crystal  space group  system  functional  minimum optical phonon frequency ω_min at the Γ point (imaginary modes negative) [cm^-1]
ordered Ge1.5Sn1.5N4  Pm  -  PET-OMat-S (machine-learned potential)  -67.93
ordered W0.5Mo0.5S2  -  2D form  PET-OMat-S (machine-learned potential)  143.4